Computed values

monoclinic La6PS5 (C2/m) was studied in r2SCAN meta-GGA, where its V/N equals 25.9 Å^3/atom.